crystal & space group & system & theory & remark & highest Γ-point phonon frequency [cm-1] \\
\hline
As4S5 & P21 & on the lattice of P4S5 & rVV10 & without LO-TO splitting & 364 \\